Computed values

1. Na3Cu3As2 in R-3m: r2SCAN+rVV10 theoretical density 4.48 g/cm³, ΔE vs. competing phases -3 meV atom⁻¹, cohesive energy per atom 3.10 eV/atom
2. CaSmCoO4 in I4mm: DFT (r2SCAN) theoretical density 6.43 g/cm³
3. BiAsO3 in Pna21: DFT (PBEsol) theoretical density 6.61 g/cm³
4. KRhBi in P4/nmm: DFT (r2SCAN) theoretical density 5.89 g/cm³, ΔE vs. competing phases 65 meV atom⁻¹, cohesive energy per atom 3.13 eV/atom, electronic density of states at the Fermi level N(EF) 0.59 per eV per atom